{"formula": "Bi2Se", "sg": "I41/amd", "xc": "PET-OMAD-S (machine-learned potential)", "V/N [A^3/atom]": 31}
{"formula": "Y-Co-Al compound Y2CoAl8", "sg": "P4/mmm, no. 123", "xc": "GGA-PBE", "V/N [A^3/atom]": 18}